First-principles data

Task: estimate the DFT-PBE result for MgCdZnO3 (P3m1, trigonal) (-0.75% uniaxial strain along [1-100]).
Answer: mh* (harmonic average over directions) 1.105 m0, ΔE vs. the undeformed cell 0.312 meV/atom and uniaxial stress (tension positive) -1.233 GPa

Q: What does GLLB-SC give for ZrSn2S6 (C2/m) (-2.25% biaxial strain in the (001) plane)?
A: The mh* (harmonic average over directions) is 0.582 m0.

Q: What does DFT (LDA) give for MgHfO3 (Cmce, orthorhombic)?
A: The mh* (harmonic average over directions) is 1.436 m0.

Q: What does optB86b-vdW give for KCaLuH6 (P-6m2, hexagonal)?
A: The mh* (harmonic average over directions) is 0.815 m0.

Task: estimate the PW91 result for TiWO5 (I4mm, tetragonal) (remark: doubtful).
Answer: mh* (harmonic average over directions) 1.447 m0

Task: estimate the LAK result for Mg2SnGeO6 (R3, rhombohedral) (remark: doubtful).
Answer: mh* (harmonic average over directions) 1.978 m0

Task: estimate the DFT-PBE result for GaBP2 (P-4m2, tetragonal).
Answer: mh* (harmonic average over directions) 0.261 m0, Voigt–Reuss–Hill shear modulus 79.75 GPa, Young's modulus E in the Hill approximation 192.5 GPa, elastic constant C11 223.4 GPa and elastic constant C12 32.86 GPa

Task: estimate the DFT-PBE result for RbLuS2 (R-3m, rhombohedral).
Answer: mh* (harmonic average over directions) 0.514 m0

Q: What does DFT-PBE give for SnSrTi2O6 (P4/mmm, tetragonal) (remark: doubtful)?
A: The mh* (harmonic average over directions) is 0.851 m0.

Q: What does DFT-r2SCAN give for BaAg2SnS4 (I222, orthorhombic)?
A: The mh* (harmonic average over directions) is 0.462 m0.

Task: estimate the DFT-PBEsol result for Zn5SSe2Te2 (Imm2).
Answer: mh* (harmonic average over directions) 0.213 m0

Q: What does GLLB-SC give for MgCdTe2 (R3m, rhombohedral) (-3% biaxial strain in the (0001) plane)?
A: The mh* (harmonic average over directions) is 0.316 m0.